DFT results

Calculations on the conversion of H2O2 and Ge(OH)2(SiH3)2 to H2O and Ge(OH)2(SiH3)(OSiH3) in an aqueous medium (undissociated solutes at 1 mol L⁻¹ in pure water, no explicit solvent molecules) with ωB97M-V/C-PCM//B3LYP-D4 (remark: checked against only a few measurements) yield a ΔG at 25 °C of -457.1 kJ mol⁻¹.

Calculations on the transformation of Ti(OH)3(OSi(OH)3) into Ti(OH)3(OOH) and Si(OH)4 by reaction with H2O2 under aqueous conditions (undissociated solutes at 1 mol L⁻¹ in pure water, no explicit solvent molecules) with ωB97M-V/SMD//B3LYP-D4 (remark: checked against only a few measurements) yield a ΔG at 25 °C of 2.3 kJ mol⁻¹ and a ΔE_rxn (electronic) of 11.4 kJ mol⁻¹.

With PBE0-D3(BJ)/SMD//B3LYP-D4, we obtain for the conversion of HBr and In(OH)2(NH2)(H2O) to NH3 and InBr(OH)2(H2O) in an aqueous medium (undissociated solutes at 1 mol L⁻¹ in pure water, no explicit solvent molecules) (remark: checked against only a few measurements) a ΔG at 25 °C of -71.7 kJ mol⁻¹.

Calculations on the aqueous reaction HF + H16Si10 (SMILES [SiH2]1[SiH]2[SiH2][SiH]3[SiH2][SiH]1[SiH2][SiH]([SiH2]2)[SiH2]3) → H15FSi10 (SMILES F[Si]12[SiH2][SiH]3[SiH2][SiH]([SiH2][SiH]([SiH2]3)[SiH2]1)[SiH2]2) + H2 (undissociated solutes at 1 mol L⁻¹ in pure water, no explicit solvent molecules) with DLPNO-CCSD(T)/CBS//B3LYP-D4 plus ωB97M-V/SMD solvation (remark: checked against only a few measurements; the continuum hydrates HF too weakly) yield a ΔG at 25 °C of -64.7 kJ mol⁻¹.